DFT results

HSE06 ΔSCF on r2SCAN geometries predicts that an O atom (neighbours Ga at 1.87 Å (which has 4 O), Ga at 1.91 Å (5 O), In at 2.14 Å (4 O); 3.65 Å from the defect) at an O vacancy (charge 0; the missing O was bonded to 2 In and 2 Zn; nearest metals In at 2.1 Å, In at 2.1 Å, Zn at 2.5 Å, Zn at 2.6 Å and Ga at 3.7 Å) in InGaZnO$_{4}$ (amorphous, low density, 5.24 g/cm³) (remark: not checked against measurements; a learned potential made the glass; includes a lasting rearrangement of the glass) has a core-level O 1s binding-energy shift (relative to its element's mean in the defect-free film) of -0.53 eV.
optB88-vdW//rev-vdW-DF2 gives the dissociation of adsorbed HCOO into adsorbed CO$_{2}$ and H on F-precovered Ir(111) (13.6 F atoms per nm²) (simulation cell of 1.03 nm² in the surface plane) (remark: the same calculation in rev-vdW-DF2 missed its lab check on clean surfaces' barriers; the barrier may be too high, as the path starts above the reactants' lowest state; the saddle is mainly another motion than the bond's breaking) an activation barrier from the adsorbed reactant of 2.00 eV and a reverse activation barrier from the separately adsorbed products of 1.69 eV.
r2SCAN+rVV10 gives O-deficient orthorhombic Pca2_1 HfO$_{2}$ with uncompensated vacancies on 3.12% of the O sites ((001) film, ε$_{biaxial}$ = 0%, Hf$_{32}$O$_{62}$ per cell, monodomain, long axis ∥ x_1, P (vs. fluorite) along +x_3) a clamped-ion piezoelectric constant e33 of 0.62 C/m², an internal-strain part of the piezoelectric constant e33 of -2.27 C/m² and a clamped-ion elastic constant C33 of 438 GPa.
r²SCAN gives Al vacancy in Os2Al3 (space group I4/mmm) (the 4e Al site) a relaxation volume (245-site supercell) of -6.5 Å³ and a distance from the vacant site to the nearest Os atom of 2.48 Å.
r²SCAN gives a suspended (110)-oriented film, 0.84 nm in thickness, of AlRh (space group Pm$\bar{3}$m) (4-monolayer film, J ∥ [1$\bar{1}$0], 300 K) (remark: not checked against measurements) a ballistic conductance per width of 4.81 G₀/nm, a ballistic conductance per cross-sectional area of 0.443 ×10¹⁵ S/m², a ratio to the bulk's ballistic conductance per area of 1.08 and a ratio to the bulk's conductivity (at the same constant relaxation time) of 0.843.
HSE06 on r2SCAN geometries predicts that a Zn atom (bonded to 4 O; 3.39 Å from the defect) at interstitial H (charge -1; as H on metal; nearest metals Zn at 1.7 Å, In at 2.1 Å, Zn at 2.3 Å, Ga at 2.6 Å and In at 3.2 Å) in amorphous In-Ga-Zn oxide (In:Ga:Zn = 1:1:2) (remark: such values missed their lab check; a learned potential made the glass; usually not the lowest form at this charge) has a quadrupole coupling C_Q of ⁶⁷Zn of -8.1 MHz.
r2SCAN ΔSCF on r2SCAN+rVV10 geometries gives an F atom (bonded to C; one of 6 alike) of intact adsorbed octafluorocyclobutane on monoclinic HfO$_{2}$($\bar{1}$11) hydroxylated to 2.3 bridged and 2.3 terminal OH groups/nm² (adsorption density 0.76 nm⁻²) (remark: not checked against measurements) a core-level F 1s binding-energy shift (relative to F bonded to C in gaseous C4F8) of -0.41 eV, an initial-state part of the F 1s shift (relative to F bonded to C in gaseous C4F8) of 0.39 eV and a final-state (screening) part of the F 1s shift (relative to F bonded to C in gaseous C4F8) of -0.80 eV.
optB88-vdW//rev-vdW-DF2 gives CH$_{3}$C(CH)NH adsorbed on the Al/Ni termination of NiAl(110) (remark: the same calculation in rev-vdW-DF2 missed its lab check) a formation energy (against CH4(g), NH3(g) and H2(g)) of 2.57 eV.
GGA-PBEsol gives the band of the rock of NH2 bonded to Si (4 modes per cell) at the reacting site before the step N-H* + Hf(MeCp)2Me(OMe) → N-Hf(MeCp)2(OMe)* + CH4 on β-Si$_{3}$N$_{4}$(0001) covered with NH$_{2}$ (6.0 nm⁻²) and NH (6.0 nm⁻²) (lateral cell size 1.5 nm²) (remark: not checked against measurements; rough, from few k-points) an infrared intensity (per cell, summed over both in-plane directions) of 370 km/mol.
HSE06 on r2SCAN geometries gives an In atom (neighbours O at 2.06, 2.11, 2.14 and 2.17 Å; H at 1.88 Å; nearest metal In at 3.17 Å; 1.88 Å from the defect) at an O vacancy holding two H (charge +2; as one H on metal and a hydroxyl; the missing O was bonded to 4 In; nearest metals In at 2.1 Å, In at 2.5 Å, In at 2.8 Å, In at 2.9 Å and In at 3.5 Å) in amorphous In2O3 (remark: such values missed their lab check, which had only other elements; a learned potential made the glass) a quadrupole coupling C_Q of ¹¹⁵In of 282 MHz and a field-gradient asymmetry η of 0.75.
r2SCAN + dilute-defect thermodynamics with r2SCAN vibrations gives a Si vacancy in SiTi (space group Pnma) (remark: this method missed its lab check on diffusion in compounds; uses lower magnetic states in which it wasn't relaxed) a log10 of the equilibrium concentration per lattice site at 400 °C (stoichiometric crystal) of -16.4, a log10 of the equilibrium concentration per lattice site at 400 °C (0.2 at.% excess Si) of -27.6 and a log10 of the equilibrium concentration per lattice site at 400 °C (0.2 at.% excess Ti) of -5.9.
r2SCAN on r2SCAN+rVV10 geometries predicts that a Hf atom (in C12H14Hf; bonded to 10 C, and to O of the surface) of the adsorbed product of the step O-Hf(MeCp)2(OMe)* + H → O-Hf(MeCp)2* + MeOH (earlier: Hf(MeCp)2Me(OMe) binds at O-H and loses Me as CH4) on hydroxylated α-cristobalite SiO$_{2}$(101) (single silanols, 4.9 OH/nm²) (adsorption density 0.61 nm⁻²) (remark: the product may have lower forms) has a Bader charge of Hf (ground state) of 1.87 e, a Bader charge of Hf (with the core hole, counting its charge) of 1.88 e, a local spin moment of Hf (ground state) of 0.80 μB, a local spin moment of Hf (with the core hole) of 1.08 μB and an adsorbate's gain of Bader electrons with the core hole (which overstates the charge transfer) of 0.17.
r2SCAN+rVV10 predicts that the reaction RuCp2 → C10H9Ru* + H* (by C-H scission; RuCp2 = bis(cyclopentadienyl)ruthenium) at a full inhibitor layer of acetylacetone (enol) (bound by Hacac → C5H7O2* + ½ H2; 2.7 per nm²), less one molecule per cell, on bare Cu(111) (1.48 nm² cell) (remark: the inhibitors move aside, over an unknown barrier) has a Bader charge of the reacting Cu atom at the transition state of 0.18 e, a Bader charge of the reacting C atom at the transition state of -0.28 e and a Bader charge of the reacting H atom at the transition state of -0.07 e.
HSE06-D3(BJ)//r2SCAN+rVV10 with a ωB97M-V cluster correction gives the etch step Cl(g) → Cl (on the site's own Si), with the surface's Ge-Si (the named bond) parted (the first reaction of Cl• near the Si-Ge back bond of (*Ge)(*Si)SiCl2; once the site has reacted with 1 Cl2; Ge in place of one of the site's Si neighbours) on (2×1) Si(100) with Cl on every dimer atom, one each (lateral cell area of 1.18 nm²) (remark: not checked against measurements; includes the strain of a crowded layer; the path was followed in a higher electronic state; without the halogen atom's spin-orbit coupling) a reaction energy (from the separated reactants to the product) of -2.73 eV.
B3LYP-D4/C-PCM with no outer waters gives the aqueous [B(C$_{2}$H$_{4}$NO$_{2}$)(OH)$_{2}$] complex (tetrahedral, singlet, ligand bound by 1 amine N and 1 carboxyl O; ligand, in any protonation state: glycinate) a O-H bond length of the most positive H of 0.967 Å, a zero-point energy of 274.9 kJ/mol and a coordination number of B of 4.
harmonic transition-state theory on r2SCAN+rVV10//rev-vdW-DF2 gives *MoO(OH) → *MoO + *OH on the Si-terminated (112) facet of tetragonal-phase MoSi$_{2}$ (remark: the same calculation in rev-vdW-DF2 missed its lab check on barriers) a log10 of the forward rate constant in s⁻¹ (200 °C) of 2.1, a log10 of the forward rate constant in s⁻¹ (300 °C) of 3.8, a log10 of the forward rate constant in s⁻¹ (400 °C) of 5.0 and a log10 of the backward rate constant in s⁻¹ (300 °C, per site at unit coverages) of 1.3.
transition-state theory on rev-vdW-DF2//r2SCAN+rVV10 (no better than guessing on published processes) gives the initial uptake of MoCl5 after the inhibitor trichloro(propyl)silane (100 Pa; a full layer wherever it stays) on bare Mo(110) vs. amorphous Si$_{3}$N$_{4}$, NH$_{2}$ and NH densities 4.3 and 4.3 nm⁻² (P$_{prec}$ = 10 Pa) (remark: this method missed its lab check on sticking probabilities; first steps on ideal surfaces, not a film's selectivity; one patch of a glass that a learned potential made; the limits are for a further step that takes 1 s or no time; the slab has a lower form; this approach missed its lab check on selectivity; uptake on Mo(110) is rough; uptake on Si3N4 is rough) a lower limit of log10 of the uptake rate on Mo(110) over that on Si3N4 (250 °C) of 17.6 and a upper limit of log10 of the uptake rate on Mo(110) over that on Si3N4 (250 °C) of 18.7.
r2SCAN+rVV10 predicts that Pca2₁ Hf$_{0.5}$Zr$_{0.5}$O$_{2}$ with 3.12% Ti on the cation sites (unstressed, one Zr$_{16}$Hf$_{15}$TiO$_{64}$ SQS, +P to −P along the lowest unconstrained path located, 32 f.u. switched) (remark: not checked against measurements; its saddle is one of uniform reversal) has a switching barrier of 53.7 meV per formula unit.
r2SCAN-D4/SMD//B3LYP-D4 predicts that the aqueous cleavage of the Si-O bond of SiF2-O in the ring SiF2O(SiH2O)3 (a cluster model of SiO2) by HF with H3O⁺ (microsolvated by 3 additional H2O, c(preassociated etchant) = 1 mol/L, associative path) (remark: this method missed its lab check; the change with temperature is unreliable) has a log10 of the Eyring rate per bond in s⁻¹ (80 °C, 1 mol/L of preassociated etchant) of 3.4.
r²SCAN predicts that diffusion of the Al vacancy along the Σ5 (310)[001] symmetric tilt grain boundary in CsCl-type RuAl (remark: not checked against measurements; not relaxed in its magnetic state) has a migration barrier in the easiest direction minus the bulk's of -2.16 eV and a migration barrier in the easiest direction minus the bulk's, plus the segregation energy of -3.30 eV.
HSE06 gives a vacancy of Ge in zinc-blende SiGe (space group F-43m) (an ordered alloy, net spin 1 μB at charge -1 and 2 μB at charge -2) (remark: the same atoms are lower as another defect; the spin is unsure; such values missed their lab check) an emission width at 0 K (hole capture at charge -2) of 0.10 eV.
rev-vdW-DF2 predicts that the reaction Pt(Cp)* → Pt* + (Cp)* on Si-terminated PtSi(011) (axes b < a < c) (remark: this method puts whole depositions too far uphill) has a reaction energy (each species adsorbed separately) of 0.43 eV.
PBEsol (partly with r2SCAN force constants) + T-matrix and Boltzmann transport predicts that a substitutional Cl impurity at the C site in 3C-CSi (space group F$\bar{4}$3m) (q = +1, n$_{def}$ = 1 × 10²⁰ cm⁻³, no scattering by free carriers) (remark: the same calculation in r2SCAN missed its lab check on dopants that give free carriers; from a small supercell, whose images affect the defect strongly) has a mean phonon-defect scattering rate from the mass change alone (2 THz) of 0.055 ns⁻¹, a mean phonon-defect scattering rate from the mass change alone (3 THz) of 0.32 ns⁻¹, a mean phonon-defect scattering rate from the mass change alone (4 THz) of 1.2 ns⁻¹, a mean phonon-defect scattering rate from the mass change alone (6 THz) of 12 ns⁻¹, a mean phonon-defect scattering rate from the mass change alone (8 THz) of 45 ns⁻¹ and a mean phonon-defect scattering rate from the mass change alone (12 THz) of 20 ns⁻¹.
rev-vdW-DF2 predicts that CH$_{3}$N/Mo$_{5}$Si$_{3}$(110) (Si-terminated) (remark: this method missed its lab check) has a formation energy (against CH4(g), NH3(g) and H2(g)) of -0.22 eV.
r2SCAN+rVV10 predicts that one CO molecule in a-Si:H with 10 at.% H (H$_{12}$Si$_{108}$ model) (static structure, most stable location in one simulation box, center-to-nearest-atom distance in undisturbed glass: 2.21 Å, shortest contact: C···H 2.39 Å) (remark: a learned potential made the glass; for the intact gas, which may also react with the glass) has a harmonic wavenumber of the guest with the glass held still (highest mode) of 2100 cm-1, a harmonic wavenumber of the guest with the glass held still (2nd highest mode) of 190 cm-1, a harmonic wavenumber of the guest with the glass held still (3rd highest mode) of 180 cm-1, a harmonic wavenumber of the guest with the glass held still (4th highest mode) of 170 cm-1, a harmonic wavenumber of the guest with the glass held still (5th highest mode) of 100 cm-1 and a harmonic wavenumber of the guest with the glass held still (6th highest mode) of 90 cm-1.
B3LYP-D4/C-PCM with 12 explicit outer waters gives [Al(C$_{4}$H$_{2}$O$_{4}$)(H$_{2}$O)$_{4}$]+ in water (octahedral, singlet, ligand bound by 2 carboxyl O; ligand, in any protonation state: maleate) a mean bond length from Al to the ligand's carboxyl O of 1.851 Å, a mean bond length from Al to water of 1.923 Å, a number of hydrogen bonds donated to the outer waters of 8 and a number of hydrogen bonds accepted from the outer waters of 3.
LAK ΔSCF on r2SCAN geometries predicts that an In atom (neighbours O at 2.11, 2.11, 2.20, 2.21 and 2.53 Å; H at 1.79 Å; nearest metal Ga at 3.32 Å; 1.79 Å from the defect) at an O vacancy holding one H (charge -1; as H on metal; the missing O was bonded to 3 In; nearest metals In at 1.7 Å, In at 2.1 Å, In at 2.3 Å, Ga at 3.0 Å and Zn at 3.1 Å) in amorphous 4:2:3 indium-gallium-zinc oxide (remark: not checked against measurements; a learned potential made the glass; it may ionize in a larger cell; metals trap two of the electrons, and in HSE06 such forms are almost never as stable as charge +1; without the cell's charged background, about 0.2 eV higher per unit of positive charge) has a core-level In 3d binding-energy shift (relative to its element's mean in the defect-free film) of -0.04 eV.
r2SCAN+rVV10 gives the ligand transfer O* + CCl4 → O-CCl3* + Cl*, which hands Cl to a top Zr atom (originally bonded to 6 O) on bare monoclinic ZrO2(-111) (1.33 nm² cell) (remark: the saddle may be that of another motion) a zero-point correction to the activation barrier (from the adsorbed state) of -0.02 eV and a zero-point correction to the transition-state energy (relative to the separated reactants) of 0.01 eV.
r2SCAN+rVV10 predicts that the reaction PH2* → PH* + H* (decomposition of an adsorbed fragment; the group's H moves to a surface Ge atom that is two bonds from its site, and its P atom bonds to a surface Ge atom that is two bonds from its site) at the two atoms of one dimer (Ge-PH2 and Ge-H) on otherwise clean germanium(001)-2×1, strained by −1.5% in-plane (2.48 nm² slab cell) (remark: a state with two lone dangling bonds may have a lower, spin-polarized form) has a length of the new H-Ge bond in the product of 1.54 Å and a length of the new P-Ge bond in the product of 2.45 Å.
r2SCAN+rVV10 gives a free-standing (100) film of 6 cation layers cut from θ (C2/m) Al2O3 (indexed on a 11.8 × 2.9 × 5.6 Å cell, 2×1 cell, with 2 × (O replaced by 2 F) on each face per 33 Å² cell) (remark: not checked against measurements) a surface stress along the cell's 5.81 Å edge (positive if tensile) of -3.37 N/m, a surface stress perpendicular to the cell's 5.81 Å edge (positive if tensile) of -6.35 N/m and a magnitude of the shear surface stress along the cell's 5.81 Å edge of 0.01 N/m.
r²SCAN predicts that an O atom (neighbours Ga at 1.87 Å (which has 4 O), Zn at 2.01 Å (5 O), In at 2.14 Å (4 O); 5.27 Å from the defect) at an O vacancy holding one H (charge 0; as H on metal; the missing O was bonded to 2 Ga and 1 Zn; nearest metals Ga at 1.9 Å, Zn at 1.9 Å, Ga at 2.5 Å, Ga at 3.2 Å and In at 3.4 Å) in amorphous 1:3:2 indium-gallium-zinc oxide (remark: not checked against measurements; a learned potential made the glass; this form is never the stable one in HSE06) has an isotropic ¹⁷O hyperfine coupling of -107 MHz, a principal ¹⁷O hyperfine value (smallest in size) of -89.0 MHz, a principal ¹⁷O hyperfine value (middle in size) of -89.0 MHz and a principal ¹⁷O hyperfine value (largest in size) of -142 MHz.
r2SCAN+rVV10 predicts that Ca-doped polar orthorhombic Hf$_{0.5}$Zr$_{0.5}$O$_{2}$ (Pca2₁) with Ca on 3.12% of cation sites and charge-compensating vacancies on 1.56% of O sites ((001) film, ε$_{xx}$ = ε$_{yy}$ = -1%, single SQS cell (Zr$_{16}$Hf$_{15}$CaO$_{63}$)) has a density of 8.097 g/cm³ and an effective polar phonon frequency of 313 cm-1.